Computed values

When ScPd2AgGa2 [#164] is calculated with HISS, the calculated energy gap is 0.00 eV.